{"compound": "rhombohedral PtRh2Sn4", "space_group": "R-3m", "method": "r²SCAN", "remark": "metallic, and in good metals electrons carry most of the heat", "bulk over shear modulus": 2.83, "longitudinal sound speed [km/s]": 4.34, "transverse sound speed [km/s]": 2.13, "mean sound speed [km/s]": 2.39, "Debye temperature [K]": 261, "minimum lattice thermal conductivity [W/(m K)]": 0.64}
{"compound": "Rh2IrIn4", "space_group": "R-3m", "method": "r²SCAN", "nearest neighbours (Rh–In) [Å]": 2.71, "nearest neighbours (Ir–In) [Å]": 2.80}